r2SCAN+rVV10 run on HfZr3STe7 (P3m1), at 3 GPa finished: density of states N(E) averaged over approximately EF ± 0.4 eV = 0.283 states/eV per atom
SevenNet-l3i5 (machine-learned potential) run on CrS2 (I-42d) (remark: doubtful: it includes the strain energy of another functional's geometry) finished: E − E_1T = 181.8 meV atom⁻¹
PBEsol run on Ni4PtCoSi6 (No. 25) finished: heat of formation = -0.6 eV atom⁻¹
LDA run on UGeSe (No. 139) finished: magnetization M = 0.5 μB per atom
revPBE0 run on ZnIn2Se4 (R3m), +3% biaxial strain in the (0001) plane finished: theoretical lowest direct band-gap energy E_dir = 1.329 eV; vs expt.: unstrained ZnIn2Se4 (phase not stated): smallest direct gap = 2.0 eV
PBEsol run on CuSc2S (No. 63) finished: V/N = 17 Å3/atom
HSE06 run on Sc4PAsBi2 (No. 10), -3% (010) biaxial strain finished: density of states N(E) averaged over approximately EF ± 0.2 eV = 0.148 states/eV per atom
LAK run on Ti3SeTe5 (No. 156) finished: density of states N(E) averaged over approximately EF ± 0.2 eV = 0.392 states/eV per atom